Computed values

Formula, Symmetry, Theory, Minimum optical phonon frequency ω_min at the Γ point (imaginary modes negative) [cm⁻¹]
HfTi2C3, P3m1, MACE-MPA-0 (machine-learned potential), 83.26
NaAgCdSiTe4, I-4, PET-OMat-S (machine-learned potential), 17.63